DFT results

Crystal, Symmetry, Theory, Remark, Result
Nb8Rh, I4/mmm, r2SCAN, "metallic, and in good metals electrons carry most of the heat", bulk-to-shear modulus ratio 3.48; longitudinal wave velocity 5.44 km/s; transverse sound velocity 2.48 km/s; mean sound velocity vm 2.80 km/s; TD 321 K; minimum lattice contribution to the thermal conductivity 0.86 W/mK
Tm2Al3Si2, "C2/m, #12", r2SCAN, -, reflectance at a wavelength of 450 nm 58 %; reflectance at a wavelength of 550 nm 58 %; reflectance at a wavelength of 633 nm 57 %; reflectance at a wavelength of 650 nm 57 %